At the ωB97X-D3(BJ) level, gaseous YCp2(SiH3) (name: bis(cyclopentadienyl)(silyl)yttrium) shows a shortest Y-C distance (center to ligand) of 2.596 Å, a longest Y-C distance (center to ligand) of 2.608 Å, a Y-Si distance of 2.865 Å, a Cp-Y-Cp angle of 138 degrees, a smallest Cp-Y-Si angle of 108 degrees and a largest Cp-Y-Si angle of 114 degrees.